Calculated properties

r²SCAN predicts that rhombohedral Y$_4$NiS$_3$ [R$\bar{3}$m] (remark: the magnetic order is undecided) has a net magnetization of 0.05 μ_B/atom.